BaSrAg2Au2Sn2Se8 (space group No. 3)
functional: LDA
remark: doubtful: it includes the strain energy of another functional's geometry
mixing enthalpy with respect to C2 BaAgAuSnSe4 and C2 SrAgAuSnSe4: -2.290 meV atom⁻¹